First-principles data

According to r2SCAN+rVV10, monolayer α-In₂Se₃-type AlInTe₃ whose planes run Te, Al, Te, In, Te from the bottom (the polar form is the one with its fourfold metal below, uniform polarization reversal at fixed lattice, starting with the fourfold metal below and sixfold above, s is the path length over all atoms) (remark: not checked against measurements) has an out-of-plane offset of the central anion from the metals' mean height, positive upward, at s = 0.36 Å of 0.33 angstrom, an out-of-plane offset of the central anion from the metals' mean height, positive upward, at s = 0.82 Å of 0.28 angstrom, an out-of-plane offset of the central anion from the metals' mean height, positive upward, at s = 1.31 Å of 0.20 angstrom, an out-of-plane offset of the central anion from the metals' mean height, positive upward, at s = 1.71 Å of 0.11 angstrom, an out-of-plane offset of the central anion from the metals' mean height, positive upward, at s = 2.19 Å of -0.02 angstrom and an out-of-plane offset of the central anion from the metals' mean height, positive upward, at s = 2.62 Å of -0.13 angstrom.